Computed values

With PET-OMat-S (machine-learned potential), we obtain for Cr$_{2}$AlAs [P2$_{1}$] a volume of 14 Å³ per atom.